Crystal; Symmetry; Case; Method; Remark; Result
BaCuF₄ (barium copper fluoride); P4/mbm, tetragonal; -; SevenNet-l3i5 (machine-learned potential); -; lowest zone-center optical phonon frequency (negative if imaginary) 20.97 cm⁻¹
intermetallic ZnPd₂Cu; Fm3̄m, cubic; at the lattice parameters of MgPd₂Cu; HSE06; -; lowest zone-center optical phonon frequency (negative if imaginary) 135.9 cm⁻¹
ordered WSe₁.₂₅Te₀.₇₅; P3m1, trigonal; under uniaxial strain of +3% in the [11̄00] direction, other dimensions fixed; r²SCAN+rVV10; -; lowest zone-center optical phonon frequency (negative if imaginary) 13.18 cm⁻¹
intermetallic TaNbZnNi; P4mm, tetragonal; -; PBEsol; -; "lowest zone-center optical phonon frequency (negative if imaginary) 102.8 cm⁻¹; ρph(300 K) in the ab plane 33.50 μΩ-cm; 300 K lattice-scattering resistivity along c 31.46 μΩ-cm; λ 0.854; electron MFP at 300 K 3.572 nm"
stannite-type Cu₂HgSnSe₄; -; shear strain of +3% between the [001] and [110] directions; PET-MAD-S 1.6+D3(BJ) (machine-learned potential); -; lowest zone-center optical phonon frequency (negative if imaginary) 35.88 cm⁻¹
ordered Ge₀.₅Si₃.₅C; R3m, rhombohedral; under 4 GPa; MACE-MPA-0 (machine-learned potential); -; lowest zone-center optical phonon frequency (negative if imaginary) 63.40 cm⁻¹
PtNi5; P-6m2; +1.5% biaxial strain in the (0001) plane, other dimensions held; HSE06; doubtful; lowest zone-center optical phonon frequency (negative if imaginary) 43.49 cm⁻¹
Hg₂CuSbS₄; I4̄2m, tetragonal; -; HSE06; -; lowest zone-center optical phonon frequency (negative if imaginary) 25.64 cm⁻¹
Sr₆Se₃TeS₂; C2/m, monoclinic; at the lattice parameters of Ba₆Se₃TeS₂; PBEsol; -; lowest zone-center optical phonon frequency (negative if imaginary) 26.90 cm⁻¹
SrGa2P2; R-3m; -; r²SCAN; -; lowest zone-center optical phonon frequency (negative if imaginary) 87.55 cm⁻¹
intermetallic ZrTaHf₂; Fm3̄m, cubic; -; PET-OMAD-S (machine-learned potential); -; lowest zone-center optical phonon frequency (negative if imaginary) 45.59 cm⁻¹
In₆PBi₄Sb; P3m1, trigonal; -; PBEsol; -; lowest zone-center optical phonon frequency (negative if imaginary) 16.97 cm⁻¹